Q: What does PBEsol give for Sc4Au3Zn (space group P4/mmm)?
A: The lowest optical phonon frequency at Γ (imaginary shown as negative) is 49.29 cm⁻¹.